* gadolinium arsenate (space group P4/nbm): hybrid DFT (HSE06) computed direct band gap 5.58 eV
* Mg2TlSn2As5 (space group P1): hybrid DFT (HSE06) computed direct band gap 0.67 eV
* ordered CaCd0.75Zn0.25Hf2O6 (space group P-1): hybrid DFT (HSE06) computed direct band gap 5.40 eV
* ordered Hf1.5Ti0.5O9As2 (space group Cm): hybrid DFT (HSE06) computed direct band gap 5.20 eV, computed electronic band gap Eg with SOC included 5.08 eV
* Si9O4N7 (space group P2_1): hybrid DFT (HSE06) computed direct band gap 3.04 eV
* Sc3GaO6 (space group R-3): hybrid DFT (HSE06) computed direct band gap 6.38 eV, computed electronic band gap Eg with SOC included 6.27 eV, density ρ 4.40 g/cc, formation energy ΔEcp relative to the most competing phases 13 meV atom⁻¹
* PdSi4Se8 (space group P-4): r²SCAN+rVV10 computed direct band gap 1.54 eV
* TiGe2O6 (space group Pbcn): hybrid DFT (HSE06) computed direct band gap 4.27 eV, computed electronic band gap Eg with SOC included 4.22 eV
* ScGa2RhO6 (space group P21/m): hybrid DFT (HSE06) computed direct band gap 3.53 eV, computed electronic band gap Eg with SOC included 3.40 eV
* anti-ReO3 copper(I) nitride: hybrid DFT (HSE06) computed direct band gap 1.69 eV, density ρ 6.10 g/cc, formation energy ΔEcp relative to the most competing phases 198 meV atom⁻¹ [experiment: density 5.84 g/cm³ (D0_9); Cu3N (Pm-3m): smallest direct gap 2.15 eV (film, deposited in pure N2 at 5.0 Pa, Tauc plot)]
* CsCa4Ta4VO16 (space group P2_1/c): hybrid DFT (HSE06) computed direct band gap 1.44 eV
* LiGa3As2Te2 (space group F-43m): hybrid DFT (HSE06) computed direct band gap 1.24 eV